formula  space group  case  theory  volume per atom [Å3/atom]
GeSi13  Cm  at 1 GPa  PET-OMat-S (machine-learned potential)  20.4
AlCo6Ni  No. 123  -  DFT (r2SCAN)  11.1
AlCu2GaSe4  No. 39  +1.2% biaxial strain in the (001) plane  PET-OMat-S (machine-learned potential)  22.7
NbCoAl5  P4/mmm  -  DFT-PBEsol  15.1
As8B2Ga5In  No. 160  -  GFN1-xTB (tight binding)  21.3
N6NbTiZr4  No. 38  -  DFT-PBEsol  11.2
Ag2BeGeSTe3  No. 1  -  MACE-MPA-0 (machine-learned potential)  26.8
NbCo3Si5  I-4m2  -  r2SCAN+rVV10  13.3